Simulation summary

Task: estimate the LAK on r²SCAN geometries result for an O atom (bonded to 1 In, 1 Ga and 1 Zn; 2.58 Å from the defect) at interstitial H (charge -1; as a hydroxyl; nearest metals Ga at 2.2 Å, Ga at 2.3 Å, Ga at 2.6 Å, Zn at 2.7 Å and Ga at 2.8 Å) in a-InGaZnO4 (cooling rate 270 K/ps) (remark: such values missed their lab check; a learned potential made the glass; metals trap two of the electrons, and in HSE06 such forms are almost never as stable as charge +1; includes a lasting rearrangement of the glass).
Answer: oxygen-17 quadrupolar coupling C_Q 3.93 MHz